Relaxed structures from a DFT study of SiH4 adsorbed on Si-terminated tetragonal MoSi2(112) precovered with 4.0 PF3 per nm²

They can include metastable forms and reference structures, such as a clean host or a free molecule. Learned potentials proposed many of the starting structures, and made any amorphous part.

A slab (F15H4Mo24P5Si61), relaxed in rev-vdW-DF2 with the first 48 atoms held:
109
Lattice="12.8556 0 0 -3.222 9.6417 0 0 0 30" pbc="T T F"
Si 3.178 3.18 6
Si 9.606 3.18 6
Si -0.039 6.394 6
Si 6.389 6.394 6
Si 3.172 9.608 6
Si 9.6 9.608 6
Si 5.609 2.397 6.673
Si 12.036 2.397 6.673
Si 2.392 5.611 6.673
Si 8.82 5.611 6.673
Si -0.825 8.825 6.673
Si 5.603 8.825 6.673
Mo 1.581 1.583 7.321
Mo 8.009 1.583 7.321
Mo 4.793 4.797 7.321
Mo 11.22 4.797 7.321
Mo 1.576 8.011 7.321
Mo 8.004 8.011 7.321
Si 3.982 0.769 7.968
Si 10.41 0.769 7.968
Si 0.765 3.983 7.968
Si 7.193 3.983 7.968
Si 3.977 7.197 7.968
Si 10.404 7.197 7.968
Si 3.196 3.199 8.641
Si 9.624 3.199 8.641
Si -0.02 6.413 8.641
Si 6.407 6.413 8.641
Si 3.191 9.627 8.641
Si 9.619 9.627 8.641
Mo 5.597 2.385 9.289
Mo 12.024 2.385 9.289
Mo 2.38 5.599 9.289
Mo 8.808 5.599 9.289
Mo -0.836 8.813 9.289
Mo 5.591 8.813 9.289
Si 1.57 1.571 9.937
Si 7.997 1.571 9.937
Si 4.781 4.785 9.937
Si 11.209 4.785 9.937
Si 1.564 7.999 9.937
Si 7.992 7.999 9.937
Si 4 0.787 10.609
Si 10.428 0.787 10.609
Si 0.784 4.001 10.609
Si 7.212 4.001 10.609
Si 3.995 7.215 10.609
Si 10.423 7.215 10.609
Mo 9.643 3.156 11.301
Mo -0.028 6.365 11.27
Mo 3.2 9.58 11.268
Mo 12.809 0.001 11.362
Mo 3.158 3.227 11.364
Mo 6.373 6.438 11.358
Si 11.982 2.454 11.782
Si 8.829 5.578 11.844
Si 2.317 5.7 11.785
Si 5.533 8.899 11.789
Si 5.634 2.329 11.954
Si -0.794 8.765 11.967
Si 4.955 4.709 12.528
Si 1.744 1.504 12.553
Si 8.151 7.946 12.555
Si 11.258 4.77 12.668
Si 7.995 1.553 12.759
Si 1.563 7.979 12.784
Mo 4.061 0.732 13.115
Mo 7.28 3.966 13.122
Mo 10.455 7.151 13.13
Mo 10.453 0.796 13.34
Mo 0.781 4.04 13.327
Mo 4.003 7.231 13.326
Si -0.081 6.415 13.848
Si 3.153 9.61 13.838
Si 9.57 3.128 13.864
Si 3.014 5.036 13.943
Si -0.202 1.871 13.974
Si 6.206 8.282 13.972
Si 3.206 2.78 14.135
Si 6.389 6.024 14.072
Si 9.676 9.261 14.063
Si 9.186 5.397 14.379
Si 5.999 2.218 14.629
Si -0.254 8.646 14.742
P 10.222 0.87 15.681
P 0.561 4.139 15.665
P 3.784 7.292 15.669
F 8.825 1.19 16.349
F -0.829 4.505 16.332
F 2.405 7.634 16.364
F 1.435 5.135 16.537
F 4.134 6.01 16.548
F 4.662 8.293 16.542
F 11.065 1.9 16.556
F 0.865 2.861 16.565
F 7.358 9.246 16.581
P 8.643 5.136 16.695
H 9.978 7.957 16.837
F 7.941 3.832 17.191
F 7.661 6.219 17.262
P 4.904 1.112 17.421
F 3.885 2.349 17.416
H 1.412 0.352 17.591
F 9.789 5.247 17.754
Si -2.134 8.59 17.969
F 6.108 1.83 18.187
H -0.896 7.81 18.239
F 4.294 0.385 18.713
H 9.839 8.581 19.172

A slab (F15H4Mo24P5Si61), relaxed in rev-vdW-DF2 with the first 48 atoms held:
109
Lattice="12.8556 0 0 -3.222 9.6417 0 0 0 30" pbc="T T F"
Si 3.178 3.18 6
Si 9.606 3.18 6
Si -0.039 6.394 6
Si 6.389 6.394 6
Si 3.172 9.608 6
Si 9.6 9.608 6
Si 5.609 2.397 6.673
Si 12.036 2.397 6.673
Si 2.392 5.611 6.673
Si 8.82 5.611 6.673
Si -0.825 8.825 6.673
Si 5.603 8.825 6.673
Mo 1.581 1.583 7.321
Mo 8.009 1.583 7.321
Mo 4.793 4.797 7.321
Mo 11.22 4.797 7.321
Mo 1.576 8.011 7.321
Mo 8.004 8.011 7.321
Si 3.982 0.769 7.968
Si 10.41 0.769 7.968
Si 0.765 3.983 7.968
Si 7.193 3.983 7.968
Si 3.977 7.197 7.968
Si 10.404 7.197 7.968
Si 3.196 3.199 8.641
Si 9.624 3.199 8.641
Si -0.02 6.413 8.641
Si 6.407 6.413 8.641
Si 3.191 9.627 8.641
Si 9.619 9.627 8.641
Mo 5.597 2.385 9.289
Mo 12.024 2.385 9.289
Mo 2.38 5.599 9.289
Mo 8.808 5.599 9.289
Mo -0.836 8.813 9.289
Mo 5.591 8.813 9.289
Si 1.57 1.571 9.937
Si 7.997 1.571 9.937
Si 4.781 4.785 9.937
Si 11.209 4.785 9.937
Si 1.564 7.999 9.937
Si 7.992 7.999 9.937
Si 4 0.787 10.609
Si 10.428 0.787 10.609
Si 0.784 4.001 10.609
Si 7.212 4.001 10.609
Si 3.995 7.215 10.609
Si 10.423 7.215 10.609
Mo 3.181 3.19 11.271
Mo 9.634 3.16 11.321
Mo -0.017 6.401 11.29
Mo 6.386 6.42 11.347
Mo 3.189 9.604 11.298
Mo 9.584 9.619 11.311
Si 5.601 2.402 11.83
Si 8.824 5.591 11.842
Si -0.824 8.821 11.837
Si 5.53 8.857 11.799
Si 12.027 2.415 11.863
Si 2.4 5.603 11.93
Si 1.656 1.563 12.624
Si 8.127 7.969 12.598
Si 8.032 1.557 12.703
Si -1.586 4.785 12.66
Si 4.747 4.755 12.711
Si 1.598 7.984 12.661
Mo 0.815 4.019 13.129
Mo 4.014 0.787 13.158
Mo 7.234 3.979 13.164
Mo -2.398 7.203 13.164
Mo 3.998 7.237 13.284
Mo 10.492 0.853 13.366
Si 3.24 3.123 13.877
Si 9.563 3.167 13.88
Si -0.03 6.302 13.9
Si -3.147 9.48 13.898
Si 3.147 9.557 13.881
Si 6.371 6.114 13.987
Si 6.147 8.384 14.041
Si -0.189 2.172 14.302
Si 5.894 2.216 14.344
Si -0.452 8.61 14.336
Si 9.131 5.447 14.373
Si 2.458 5.339 14.55
P 10.309 0.896 15.715
P 3.777 7.028 15.713
F 8.898 1.062 16.411
F 4.754 8.155 16.419
F 11.036 2.001 16.624
F 2.527 7.546 16.567
F 7.599 9.304 16.586
P 5.447 1.979 16.705
P 8.857 4.968 16.658
F 4.399 5.905 16.674
P -1.141 8.524 16.684
H 1.797 3.217 16.878
H 0.2 5.056 17.004
F 4.113 1.274 17.149
F 1.492 0.258 17.169
F 8.11 3.68 17.17
F -2.271 7.575 17.243
F 5.27 3.339 17.462
F 10.166 4.844 17.515
F 8.093 6.053 17.496
F 6.443 1.254 17.675
Si 1.094 4.161 17.798
F -0.06 8.29 17.802
H 2.091 4.976 18.547
H 0.268 3.375 18.761

A slab (F15H4Mo24P5Si61), relaxed in rev-vdW-DF2 with the first 48 atoms held:
109
Lattice="12.8556 0 0 -3.222 9.6417 0 0 0 30" pbc="T T F"
Si 3.178 3.18 6
Si 9.606 3.18 6
Si -0.039 6.394 6
Si 6.389 6.394 6
Si 3.172 9.608 6
Si 9.6 9.608 6
Si 5.609 2.397 6.673
Si 12.036 2.397 6.673
Si 2.392 5.611 6.673
Si 8.82 5.611 6.673
Si -0.825 8.825 6.673
Si 5.603 8.825 6.673
Mo 1.581 1.583 7.321
Mo 8.009 1.583 7.321
Mo 4.793 4.797 7.321
Mo 11.22 4.797 7.321
Mo 1.576 8.011 7.321
Mo 8.004 8.011 7.321
Si 3.982 0.769 7.968
Si 10.41 0.769 7.968
Si 0.765 3.983 7.968
Si 7.193 3.983 7.968
Si 3.977 7.197 7.968
Si 10.404 7.197 7.968
Si 3.196 3.199 8.641
Si 9.624 3.199 8.641
Si -0.02 6.413 8.641
Si 6.407 6.413 8.641
Si 3.191 9.627 8.641
Si 9.619 9.627 8.641
Mo 5.597 2.385 9.289
Mo 12.024 2.385 9.289
Mo 2.38 5.599 9.289
Mo 8.808 5.599 9.289
Mo -0.836 8.813 9.289
Mo 5.591 8.813 9.289
Si 1.57 1.571 9.937
Si 7.997 1.571 9.937
Si 4.781 4.785 9.937
Si 11.209 4.785 9.937
Si 1.564 7.999 9.937
Si 7.992 7.999 9.937
Si 4 0.787 10.609
Si 10.428 0.787 10.609
Si 0.784 4.001 10.609
Si 7.212 4.001 10.609
Si 3.995 7.215 10.609
Si 10.423 7.215 10.609
Mo 3.198 3.142 11.279
Mo 9.613 3.238 11.344
Mo -0.029 6.442 11.328
Mo 6.401 6.375 11.269
Mo 9.604 9.588 11.275
Mo 6.395 0.013 11.363
Si 5.543 2.456 11.778
Si 8.75 5.678 11.817
Si 5.608 8.829 11.847
Si -0.915 8.872 11.845
Si 12.035 2.385 11.918
Si 2.405 5.569 11.901
Si 1.749 7.934 12.505
Si 8.209 1.599 12.637
Si -1.396 4.795 12.592
Si 1.589 1.543 12.739
Si 4.792 4.76 12.712
Si 8.013 7.98 12.729
Mo 0.875 3.959 13.142
Mo 4.071 7.175 13.121
Mo 10.485 0.767 13.162
Mo 3.983 0.717 13.334
Mo 7.155 4.012 13.3
Mo 10.354 7.188 13.284
Si 6.391 6.355 13.83
Si 9.619 9.596 13.848
Si 6.18 1.83 13.949
Si 3.198 3.141 13.851
Si 9.503 4.695 13.869
Si -0.161 7.836 13.892
Si 3.171 9.232 14.079
Si 5.972 8.63 14.319
Si 2.764 5.444 14.433
Si -0.453 2.243 14.479
Si 9.85 2.533 14.783
Si 0.261 5.678 14.827
P 6.897 4.1 15.643
P 10.049 7.251 15.617
P 3.637 0.755 15.667
F 2.248 1.147 16.314
F 5.477 4.437 16.27
F 8.647 7.625 16.266
H 5.921 8.548 16.375
F 10.331 5.967 16.526
F -1.951 8.238 16.521
F 4.52 1.739 16.554
F 7.175 2.817 16.556
F 7.72 5.102 16.556
F 0.702 9.113 16.566
P 11.068 2.348 16.741
P 1.467 5.742 16.775
F 11.663 0.954 17.209
F 2.482 6.874 17.228
F -0.824 3.414 17.415
F 2.103 4.425 17.372
Si 5.522 8.304 17.836
F 9.993 2.427 17.93
F 0.462 6.01 17.979
H 5.305 6.842 17.988
H 4.273 9.08 18.062
H 6.641 8.793 18.682

A slab (F15H4Mo24P5Si61), relaxed in rev-vdW-DF2 with the first 48 atoms held:
109
Lattice="12.8556 0 0 -3.222 9.6417 0 0 0 30" pbc="T T F"
Si 3.178 3.18 6
Si 9.606 3.18 6
Si -0.039 6.394 6
Si 6.389 6.394 6
Si 3.172 9.608 6
Si 9.6 9.608 6
Si 5.609 2.397 6.673
Si 12.036 2.397 6.673
Si 2.392 5.611 6.673
Si 8.82 5.611 6.673
Si -0.825 8.825 6.673
Si 5.603 8.825 6.673
Mo 1.581 1.583 7.321
Mo 8.009 1.583 7.321
Mo 4.793 4.797 7.321
Mo 11.22 4.797 7.321
Mo 1.576 8.011 7.321
Mo 8.004 8.011 7.321
Si 3.982 0.769 7.968
Si 10.41 0.769 7.968
Si 0.765 3.983 7.968
Si 7.193 3.983 7.968
Si 3.977 7.197 7.968
Si 10.404 7.197 7.968
Si 3.196 3.199 8.641
Si 9.624 3.199 8.641
Si -0.02 6.413 8.641
Si 6.407 6.413 8.641
Si 3.191 9.627 8.641
Si 9.619 9.627 8.641
Mo 5.597 2.385 9.289
Mo 12.024 2.385 9.289
Mo 2.38 5.599 9.289
Mo 8.808 5.599 9.289
Mo -0.836 8.813 9.289
Mo 5.591 8.813 9.289
Si 1.57 1.571 9.937
Si 7.997 1.571 9.937
Si 4.781 4.785 9.937
Si 11.209 4.785 9.937
Si 1.564 7.999 9.937
Si 7.992 7.999 9.937
Si 4 0.787 10.609
Si 10.428 0.787 10.609
Si 0.784 4.001 10.609
Si 7.212 4.001 10.609
Si 3.995 7.215 10.609
Si 10.423 7.215 10.609
Mo 3.161 3.193 11.313
Mo 9.621 3.179 11.299
Mo -0.01 6.372 11.317
Mo 6.392 6.404 11.272
Mo 3.196 9.613 11.293
Mo 9.598 9.632 11.343
Si 5.61 2.393 11.833
Si 11.963 2.426 11.798
Si 8.813 5.617 11.828
Si -0.815 8.804 11.833
Si 2.381 5.632 11.858
Si 5.61 8.817 11.925
Si 1.698 1.541 12.601
Si 4.868 4.774 12.626
Si 8.033 1.553 12.672
Si 11.246 4.773 12.7
Si 1.618 7.999 12.681
Si 7.962 7.971 12.708
Mo 4.024 7.23 13.141
Mo 4.032 0.774 13.162
Mo 7.227 4.002 13.163
Mo -2.405 7.198 13.164
Mo 10.434 0.807 13.275
Mo 0.841 4.064 13.367
Si 3.279 3.044 13.903
Si 9.587 3.122 13.887
Si 6.458 6.328 13.87
Si -0.071 6.389 13.876
Si 3.186 9.52 13.902
Si -0.29 1.96 14.048
Si 9.584 9.336 13.984
Si 5.972 2.184 14.322
Si 3.011 5.374 14.29
Si 9.118 5.425 14.335
Si -0.551 8.679 14.357
Si 5.693 8.535 14.54
P 10.205 0.514 15.711
P 0.636 4.098 15.713
F 11.194 1.658 16.41
F -0.78 4.295 16.399
F 8.978 1.036 16.596
F 1.11 2.849 16.583
F 1.391 5.177 16.628
P -0.316 8.255 16.644
P 5.484 2.344 16.745
P 8.722 5.349 16.705
F 7.657 9.039 16.654
F 4.796 3.735 17.014
F 1.187 8.307 17.091
F 7.243 5.416 17.229
F -0.785 6.977 17.429
F 9.313 6.572 17.484
F 6.763 2.519 17.644
F 9.272 4.171 17.578
F -0.913 9.357 17.591
F 4.615 1.457 17.723
H -0.083 0.869 18.873
H -0.871 3.166 19.102
H 10.429 1.313 19.383
Si 11.83 1.769 19.595
H 12.141 1.733 21.053

A slab (F15H4Mo24P5Si61), relaxed in rev-vdW-DF2 with the first 48 atoms held:
109
Lattice="12.8556 0 0 -3.222 9.6417 0 0 0 30" pbc="T T F"
Si 3.178 3.18 6
Si 9.606 3.18 6
Si -0.039 6.394 6
Si 6.389 6.394 6
Si 3.172 9.608 6
Si 9.6 9.608 6
Si 5.609 2.397 6.673
Si 12.036 2.397 6.673
Si 2.392 5.611 6.673
Si 8.82 5.611 6.673
Si -0.825 8.825 6.673
Si 5.603 8.825 6.673
Mo 1.581 1.583 7.321
Mo 8.009 1.583 7.321
Mo 4.793 4.797 7.321
Mo 11.22 4.797 7.321
Mo 1.576 8.011 7.321
Mo 8.004 8.011 7.321
Si 3.982 0.769 7.968
Si 10.41 0.769 7.968
Si 0.765 3.983 7.968
Si 7.193 3.983 7.968
Si 3.977 7.197 7.968
Si 10.404 7.197 7.968
Si 3.196 3.199 8.641
Si 9.624 3.199 8.641
Si -0.02 6.413 8.641
Si 6.407 6.413 8.641
Si 3.191 9.627 8.641
Si 9.619 9.627 8.641
Mo 5.597 2.385 9.289
Mo 12.024 2.385 9.289
Mo 2.38 5.599 9.289
Mo 8.808 5.599 9.289
Mo -0.836 8.813 9.289
Mo 5.591 8.813 9.289
Si 1.57 1.571 9.937
Si 7.997 1.571 9.937
Si 4.781 4.785 9.937
Si 11.209 4.785 9.937
Si 1.564 7.999 9.937
Si 7.992 7.999 9.937
Si 4 0.787 10.609
Si 10.428 0.787 10.609
Si 0.784 4.001 10.609
Si 7.212 4.001 10.609
Si 3.995 7.215 10.609
Si 10.423 7.215 10.609
Mo 3.197 3.142 11.278
Mo 9.614 3.238 11.346
Mo -0.03 6.442 11.327
Mo 6.401 6.375 11.269
Mo 9.604 9.588 11.275
Mo 6.395 0.013 11.363
Si 5.543 2.457 11.778
Si 8.749 5.678 11.819
Si 5.607 8.829 11.847
Si -0.915 8.872 11.844
Si 12.035 2.385 11.919
Si 2.406 5.569 11.9
Si 1.75 7.934 12.505
Si 8.21 1.6 12.64
Si -1.397 4.794 12.59
Si 1.59 1.544 12.737
Si 4.79 4.759 12.714
Si 8.013 7.98 12.73
Mo 0.875 3.961 13.142
Mo 4.071 7.175 13.122
Mo 10.486 0.765 13.162
Mo 3.983 0.717 13.333
Mo 7.154 4.013 13.298
Mo 10.354 7.186 13.285
Si 6.391 6.355 13.83
Si 9.619 9.597 13.848
Si 6.18 1.831 13.949
Si 3.199 3.141 13.852
Si 9.503 4.687 13.87
Si -0.161 7.842 13.89
Si 3.172 9.234 14.078
Si 5.97 8.629 14.32
Si 2.761 5.443 14.432
Si -0.45 2.244 14.48
Si 9.864 2.527 14.792
Si 0.246 5.683 14.821
P 6.897 4.102 15.64
P 10.045 7.251 15.619
P 3.64 0.753 15.667
F 2.253 1.148 16.315
F 5.475 4.428 16.268
F 8.643 7.629 16.266
H 5.899 8.551 16.378
F 10.322 5.968 16.531
F -1.952 8.237 16.522
F 4.526 1.732 16.556
F 7.188 2.822 16.554
F 7.713 5.111 16.552
F 0.701 9.108 16.563
P 11.068 2.334 16.75
P 1.465 5.75 16.765
F 11.691 0.949 17.21
F 2.487 6.878 17.218
F -0.843 3.416 17.423
F 2.093 4.431 17.369
Si 5.566 8.255 17.846
F 9.995 2.384 17.941
F 0.46 6.03 17.967
H 5.353 6.788 17.953
H 4.331 9.023 18.158
H 6.725 8.712 18.655

A slab (F15H4Mo24P5Si61), relaxed in rev-vdW-DF2 with the first 48 atoms held:
109
Lattice="12.8556 0 0 -3.222 9.6417 0 0 0 30" pbc="T T F"
Si 3.178 3.18 6
Si 9.606 3.18 6
Si -0.039 6.394 6
Si 6.389 6.394 6
Si 3.172 9.608 6
Si 9.6 9.608 6
Si 5.609 2.397 6.672
Si 12.036 2.397 6.672
Si 2.392 5.611 6.672
Si 8.82 5.611 6.672
Si -0.825 8.824 6.672
Si 5.603 8.824 6.672
Mo 1.581 1.583 7.32
Mo 8.009 1.583 7.32
Mo 4.793 4.797 7.32
Mo 11.22 4.797 7.32
Mo 1.576 8.01 7.32
Mo 8.004 8.01 7.32
Si 3.982 0.769 7.968
Si 10.41 0.769 7.968
Si 0.765 3.983 7.968
Si 7.193 3.983 7.968
Si 3.977 7.197 7.968
Si 10.404 7.197 7.968
Si 3.196 3.199 8.641
Si 9.624 3.199 8.641
Si -0.02 6.413 8.641
Si 6.407 6.413 8.641
Si 3.191 9.627 8.641
Si 9.619 9.627 8.641
Mo 5.597 2.385 9.289
Mo 12.024 2.385 9.289
Mo 2.38 5.599 9.289
Mo 8.808 5.599 9.289
Mo -0.836 8.813 9.289
Mo 5.591 8.813 9.289
Si 1.57 1.571 9.937
Si 7.997 1.571 9.937
Si 4.781 4.785 9.937
Si 11.209 4.785 9.937
Si 1.564 7.999 9.937
Si 7.992 7.999 9.937
Si 4 0.787 10.609
Si 10.428 0.787 10.609
Si 0.784 4.001 10.609
Si 7.212 4.001 10.609
Si 3.995 7.215 10.609
Si 10.423 7.215 10.609
Mo 3.161 3.192 11.307
Mo 9.621 3.183 11.295
Mo -0.011 6.372 11.313
Mo 6.394 6.405 11.272
Mo 3.192 9.611 11.268
Mo 9.6 9.635 11.342
Si 11.96 2.428 11.8
Si 8.812 5.618 11.826
Si -0.811 8.807 11.829
Si 5.617 2.385 11.871
Si 2.383 5.632 11.863
Si 5.606 8.824 11.928
Si 1.703 1.544 12.599
Si 4.867 4.773 12.632
Si 8.007 1.55 12.717
Si 11.245 4.776 12.699
Si 1.622 8.002 12.688
Si 7.96 7.973 12.711
Mo 4.02 7.231 13.128
Mo 4.038 0.776 13.162
Mo 7.227 4.011 13.166
Mo -2.401 7.202 13.162
Mo 10.436 0.807 13.276
Mo 0.841 4.069 13.369
Si 3.279 3.049 13.9
Si 9.59 3.132 13.878
Si -0.064 6.395 13.866
Si 6.451 6.351 13.876
Si 3.213 9.553 13.869
Si -0.281 1.961 14.044
Si 9.582 9.337 13.984
Si 3.018 5.38 14.303
Si 9.105 5.443 14.334
Si -0.549 8.677 14.347
Si 5.937 2.235 14.387
Si 5.622 8.585 14.548
P 10.212 0.559 15.713
P 0.612 4.141 15.714
F 11.222 1.671 16.407
F -0.81 4.348 16.387
F 8.991 1.092 16.593
F 1.075 2.898 16.599
F 1.356 5.228 16.623
P -0.205 8.383 16.648
F 7.62 9.056 16.647
P 8.712 5.358 16.702
F 1.322 8.446 17.005
F 4.528 3.824 17.245
F 7.256 5.55 17.242
P 5.107 2.35 17.448
F 9.176 4.118 17.533
F 9.435 6.505 17.485
F -0.718 9.59 17.513
F -0.656 7.196 17.574
F 6.564 2.748 17.948
H -0.148 0.588 18.812
F 4.47 2.087 18.889
H 11.865 2.848 19.16
Si -0.035 1.815 19.65
H 1.356 2.344 19.573
H -0.354 1.476 21.066

A slab (F15Mo24P5Si60), relaxed in rev-vdW-DF2 with the first 48 atoms held:
104
Lattice="12.8556 0 0 -3.222 9.6417 0 0 0 30" pbc="T T F"
Si 3.178 3.18 6
Si 9.606 3.18 6
Si -0.039 6.394 6
Si 6.389 6.394 6
Si 3.172 9.608 6
Si 9.6 9.608 6
Si 5.609 2.397 6.673
Si 12.036 2.397 6.673
Si 2.392 5.611 6.673
Si 8.82 5.611 6.673
Si -0.825 8.825 6.673
Si 5.603 8.825 6.673
Mo 1.581 1.583 7.321
Mo 8.009 1.583 7.321
Mo 4.793 4.797 7.321
Mo 11.22 4.797 7.321
Mo 1.576 8.011 7.321
Mo 8.004 8.011 7.321
Si 3.982 0.769 7.968
Si 10.41 0.769 7.968
Si 0.765 3.983 7.968
Si 7.193 3.983 7.968
Si 3.977 7.197 7.968
Si 10.404 7.197 7.968
Si 3.196 3.199 8.641
Si 9.624 3.199 8.641
Si -0.02 6.413 8.641
Si 6.407 6.413 8.641
Si 3.191 9.627 8.641
Si 9.619 9.627 8.641
Mo 5.597 2.385 9.289
Mo 12.024 2.385 9.289
Mo 2.38 5.599 9.289
Mo 8.808 5.599 9.289
Mo -0.836 8.813 9.289
Mo 5.591 8.813 9.289
Si 1.57 1.571 9.937
Si 7.997 1.571 9.937
Si 4.781 4.785 9.937
Si 11.209 4.785 9.937
Si 1.564 7.999 9.937
Si 7.992 7.999 9.937
Si 4 0.787 10.609
Si 10.428 0.787 10.609
Si 0.784 4.001 10.609
Si 7.212 4.001 10.609
Si 3.995 7.215 10.609
Si 10.423 7.215 10.609
Mo 3.199 3.145 11.28
Mo 9.601 3.23 11.322
Mo -0.027 6.444 11.331
Mo 6.401 6.369 11.258
Mo 9.604 9.593 11.264
Mo 6.396 0.007 11.356
Si 5.542 2.447 11.782
Si 8.748 5.69 11.798
Si -0.913 8.884 11.846
Si 12.03 2.384 11.909
Si 2.404 5.566 11.905
Si 5.626 8.809 11.887
Si 1.751 7.935 12.507
Si 8.191 1.569 12.596
Si -1.388 4.798 12.596
Si 4.807 4.757 12.717
Si 8 7.992 12.745
Si 1.574 1.54 12.772
Mo 4.077 7.171 13.125
Mo 10.482 0.781 13.16
Mo 0.868 3.959 13.152
Mo 3.984 0.718 13.329
Mo 7.179 3.999 13.328
Mo 10.358 7.214 13.266
Si 3.199 3.141 13.847
Si 6.414 6.377 13.813
Si 9.621 9.611 13.836
Si 9.501 4.835 13.86
Si -0.159 7.822 13.892
Si 6.173 1.829 13.96
Si 3.171 9.233 14.076
Si 2.766 5.44 14.426
Si 5.946 8.654 14.406
Si -0.53 2.262 14.477
Si 9.616 2.633 14.603
Si 0.309 5.68 14.865
P 10.07 7.282 15.604
P 3.616 0.77 15.661
P 6.87 4.114 15.674
F 8.664 7.624 16.246
F 2.219 1.154 16.291
F 5.463 4.538 16.269
F 4.478 1.774 16.543
F 10.374 5.993 16.502
F -1.944 8.273 16.512
P 10.944 2.539 16.636
F 7.057 2.826 16.593
F 7.746 5.077 16.57
F 0.693 9.139 16.568
P 1.464 5.75 16.829
F 11.107 1.053 17.158
F 2.482 6.881 17.248
F -0.723 3.287 17.41
F 2.127 4.439 17.394
F 9.867 3.001 17.732
F 0.468 6.004 18.033
